Calculated properties

TASK run on interstitial H near the a-HfO2/a-SiO2 interface, distance to interface 2 = 0.5 Å, in a-SiO2, CN(O) = 1 at q = +1, CN(Si) = 1 at q = -1 (remark: one site in one model; one charge is only metastable; the H stays a proton, with its electrons on the stack's own atoms; the same calculation in HSE06 missed its lab check) finished: thermodynamic charge-state transition energy (+1/0) measured from the valence band top of amorphous HfO2 = 5.33 eV